Crystal, Symmetry, Functional, Average volume of thallium atoms by Bader partitioning [Å³], Average volume of zirconium atoms by Bader partitioning [Å³], Average volume of fluorine atoms by Bader partitioning [Å³]
thallium zirconium fluoride Tl2ZrF6, "P4_2/mnm, No. 136", DFT-r2SCAN, 32.5, 9.9, 17.9